Computed values

Calculations on diffusion of the pair of substitutional Ta and a vacancy on Al sites along the Σ3 (111)[1-10] symmetric tilt grain boundary in CsCl-type IrAl with GGA-PBEsol (remark: not checked against measurements) yield a segregation energy from the same defect in bulk IrAl (negative if bound) of -0.34 eV. Calculations on the reaction NiCp(NO)* → Ni(NO)* + (Cp)* on Al/Ni-terminated NiAl(110) precovered with 10.7 H per nm² (0.94 nm² cell) with harmonic transition-state theory on optB88-vdW//rev-vdW-DF2 (remark: the same calculation in rev-vdW-DF2 missed its lab check on clean surfaces' barriers; the layer rearranges into a higher form than its reference, and a lower one may exist; the barrier may be too high, as the path starts above the reactants' lowest state; the saddle has no imaginary mode on a rigid slab; may be too fast, as any rise to the separated fragments isn't counted) yield a log10 of the forward rate constant in s⁻¹ (200 °C) of -21.1, a log10 of the forward rate constant in s⁻¹ (300 °C) of -15.2 and a log10 of the forward rate constant in s⁻¹ (400 °C) of -11.0. Calculations on a freestanding (111) thin film (t = 0.71 nm) of metallic silver (No. 225) (slab of 3 atomic layers, ordered H adlayer (6.9 atoms/nm²) on the top surface, 300 K, transport along [1-21]) with PBEsol on rescaled r²SCAN geometries (remark: not checked against measurements) yield a ballistic conductance per width (Fermi level shifted by -0.2 eV) of 5.89 G₀/nm, a ballistic conductance per width (Fermi level shifted by -0.1 eV) of 5.65 G₀/nm, a ballistic conductance per width (Fermi level shifted by +0.1 eV) of 5.60 G₀/nm and a ballistic conductance per width (Fermi level shifted by +0.2 eV) of 5.92 G₀/nm. With GGA-PBEsol, we obtain for the band of the rock of GeH3 bonded to Si (mixed with the motion of the slab's own bonds; 4 modes per cell) at the reacting site after the step Ge2H6(g) → GeH3* + GeH3* (at two top atoms that face each other across a trough (bare Si and bare Si)) on (110)-oriented silicon with hydrogen surface termination outside the reaction site (1.3 nm² per periodic cell) (remark: not checked against measurements; the product may have lower forms; less sure, as it couples to atoms that were held; rough, from few k-points) an infrared intensity (per cell, summed over both in-plane directions) of 17 km/mol. Calculations on thermal (non-plasma) ALD of Cu on Cu(111): Cu(P(CH3)3)(acac) followed by SiH4 (doses: 10 Pa for 2 s then 100 Pa for 10 s, with 5 s purges, acac: acetylacetonate) with a mean-field microkinetic model on r²SCAN+rVV10//rev-vdW-DF2 (worse than guessing on published processes) (remark: this model missed its lab check; the model has no sink for the precursor's carbon, so any that stays limits growth; no growth of Cu, with solid SiO2 favoured; that may be false, as this functional puts deposition too far uphill; not yet steady; a gap in growth may be false, as a full layer can jam in the model) yield a net Cu growth per cycle (200 °C) of 0.00 atoms/nm². With HSE06 on r²SCAN geometries, we obtain for an O atom (bonded to 3 In; 2.69 Å from the defect) at an O vacancy holding two H (charge +2; as one H on metal and a hydroxyl; the missing O was bonded to 4 In; nearest metals In at 2.0 Å, In at 2.3 Å, In at 2.4 Å, In at 2.9 Å and In at 4.0 Å) in In2O3 (amorphous) (remark: such values missed their lab check; a learned potential made the glass) a quadrupole coupling C_Q of ¹⁷O of 4.98 MHz. Calculations on a C atom (bonded to 2 O and C) of intact adsorbed acetic acid on bare Pt(111) (coverage 0.94 per nm²) with RPBE ΔSCF on r²SCAN+rVV10 geometries yield a core-level C 1s binding energy (from the Fermi level, calibrated to one measured line) of 287.53 eV. Calculations on As replacing S (As_S) in ordered GeSe0.25S0.75 (No. 2) (atomically ordered alloy, substitution at the 2i Wyckoff site, 3 neighbouring Ge atoms, average site–Ge distance 2.44 Å) with HSE (remark: not checked against measurements) yield a lowest stable charge of -1 e.